Task: estimate the MGGAC result for a 2D sheet of S<sub>5</sub>TeZr<sub>3</sub> (space group P31m) (1 monolayer).
Answer: theoretical smallest direct gap 1.784 eV